Compound	Case	Theory	Remark	Result
Si(111):H (1 H per top Si) after H → Cl exchange at 2.6 sites/nm²	recoil ejection of Cl from the surface, outward normal impulse on an outermost chlorine atom bound to 1 surface silicon atom, 1.15 nm² simulation cell at 0 K	PBEsol on r²SCAN geometries	the same calculation in r2SCAN missed its lab check on differences between elements' cohesive energies	energy to remove a neutral Cl atom to infinity without relaxation 4.42 eV
α-quartz SiO2(0001) with 9.7 F per nm²	recoil ejection of SiF2 from the surface, kick along the outward normal to the group SiF2 as a whole, which has 2 Si-O bonds to the surface and whose Si lies 1.29 Å below the highest atom, 1.44 nm² cell at 0 K	HSE06 on r²SCAN geometries	not checked against measurements	unrelaxed removal energy of neutral SiF2 (all atoms fixed) 10.26 eV